r²SCAN predicts that Mg4SrBa3F16 in No. 8 has a zz component of the Sr electric-field-gradient tensor in its principal axis system of 7.56 ×10²¹ V/m², a quadrupole asymmetry parameter for strontium of 0.51, a magnitude of the Sr quadrupole coupling constant of 55.8 MHz and a Sr NQR frequency ν_NQR (highest line) of 9.09 MHz. r2SCAN+U+rVV10 predicts that WTlRbCl6 in No. 163 has a zz component of the Rb electric-field-gradient tensor in its principal axis system of 2.72 ×10²¹ V/m², a quadrupole asymmetry parameter for rubidium of 0.00, a magnitude of the Rb quadrupole coupling constant of 8.79 MHz, a Rb NQR frequency ν_NQR (highest line) of 4.40 MHz, a zz component of the Tl electric-field-gradient tensor in its principal axis system of 6.85 ×10²¹ V/m² and a quadrupole asymmetry parameter for thallium of 0.00. r2SCAN+rVV10 gives Bi2Sr6SbI3 in No. 12 a calculated bandgap of 1.3 eV. r²SCAN predicts that AgPt9Cr2 in No. 123 has a ⟨V_Bader⟩(Cr) of 9.4 Å³, a ⟨V_Bader⟩(Pt) of 16.6 Å³ and a ⟨V_Bader⟩(Ag) of 13.5 Å³. r2SCAN+rVV10 predicts that GaLiRb2Sb2 in No. 72 has an average Rb Bader charge of 0.72 e, an average Li Bader charge of 0.87 e, an average Ga Bader charge of 0.31 e and an average Sb Bader charge of -1.31 e. r²SCAN gives Ag2RuLa3 in No. 71 a zz component of the Ru electric-field-gradient tensor in its principal axis system of -5.89 ×10²¹ V/m², a quadrupole asymmetry parameter for ruthenium of 0.39, a magnitude of the Ru quadrupole coupling constant of 65.6 MHz, a Ru NQR frequency ν_NQR (highest line) of 19.1 MHz, a zz component of the Ag electric-field-gradient tensor in its principal axis system of 4.48 ×10²¹ V/m² and a quadrupole asymmetry parameter for silver of 0.21. r²SCAN predicts that Sc2(TeO3)3 in P21/c has a ⟨V_Bader⟩(Sc) of 8.5 Å³, a ⟨V_Bader⟩(Te) of 19.4 Å³ and a ⟨V_Bader⟩(O) of 15.2 Å³. r2SCAN shifted to the HSE06 gap gives Li2SiSe3 in Cmc21 an a-axis refractive index at 589 nm of 2.31, a real part of the refractive index for E ∥ b at 589 nm of 2.26 and a refractive index n in the crystallographic c direction at λ = 589 nm of 2.36. r2SCAN+U predicts that NaMgFeS3O12 in No. 148 has a formation energy per atom of -1.9 eV per atom. r²SCAN gives Mo2AsP in Imm2 a ħω_p of 4.17 eV, a v_F,rms of 3.97 ×10⁵ m/s, a λ × ρ_0 of 12.1 ×10⁻¹⁶ Ω m², a lowest plasma frequency ω_p of 3.84 eV, a maximum Drude plasma frequency of 4.48 eV and a figure of merit ρλ along the optimal transport axis of 11.1 ×10⁻¹⁶ Ω m². r2SCAN+rVV10 predicts that BiS2 (bismuth disulfide) in No. 12 has an a-axis hole effective mass of 0.26 m0, an effective mass of holes in the b direction of 0.29 m0 and an effective mass of holes along c* of 2.2 m0. r²SCAN gives FeWV in No. 129 a ħω_p of 4.87 eV, a v_F,rms of 5.40 ×10⁵ m/s, a λ × ρ_0 of 12.2 ×10⁻¹⁶ Ω m², a lowest plasma frequency ω_p of 4.38 eV, a maximum Drude plasma frequency of 5.10 eV and a figure of merit ρλ along the optimal transport axis of 11.1 ×10⁻¹⁶ Ω m². r²SCAN gives YCrAl5 in P4/mmm a real part of the dielectric function at 633 nm of 1.1 and an ε_2 at 633 nm of 20. r²SCAN predicts that ZnNi3La2P4 in No. 115 has a zinc 3d band centre (filled states only, Fermi level at zero) of -8.38 eV, a P 3p orbital occupancy per atom of 3.8 and a phosphorus 3p band centre (filled states only, Fermi level at zero) of -4.38 eV. r2SCAN+rVV10 predicts that C9H10EuN3O9 in No. 2 has a ⟨V_Bader⟩(Eu) of 14.5 Å³, a ⟨V_Bader⟩(C) of 8.9 Å³, a ⟨V_Bader⟩(O) of 16.8 Å³, a ⟨V_Bader⟩(N) of 13.5 Å³ and a ⟨V_Bader⟩(H) of 3.3 Å³. r²SCAN gives GaCu2Y in No. 194 an interband imaginary permittivity ε″ at 0.5 eV of 58, an interband imaginary permittivity ε″ at 0.75 eV of 32, an interband imaginary permittivity ε″ at 1 eV of 25, an interband imaginary permittivity ε″ at 1.25 eV of 15, an interband imaginary permittivity ε″ at 1.5 eV of 8.0 and an interband imaginary permittivity ε″ at 2 eV of 13.